Within r2SCAN, orthorhombic ZnPb4SeTe4 (Imm2) is found to have a mean electron effective mass of 0.57 m_e. Within WC, tetragonal NbRu2Al3 (P4/mmm) is found to have a density of states within about 0.2 eV of the Fermi level of 0.741 states/eV per atom. Ba5SrLa2Zn8 (I4/mmm) was studied in PET-MAD-S 1.6 (machine-learned potential), where its formation energy equals -0.22 eV/atom. Within PET-MAD-S 1.6 (machine-learned potential), SnGe2SeTe2 (P-3m1) (+1% biaxial strain in the (11-20) plane) is found to have a volume of 27.3 Å³/atom.